Simulation summary

When a 2D sheet of ScSbSeTe2 is calculated with r²SCAN (remark: doubtful), the ionization energy is 5.3 eV.
When a sheet of Bi2Te3 is calculated with BLYP, the EA is 4.5 eV.